{"compound": "low-density amorphous InGaZnO4 (5.24 g/cm³)", "system": "Ga atom (bonded to 4 O at 1.81 to 1.89 Å), defect-free, melt-quenched sample 6", "method": "r²SCAN with semicore states", "remark": "such values missed their lab check; a learned potential made the glass", "C_Q(⁷¹Ga) [MHz]": 14.4}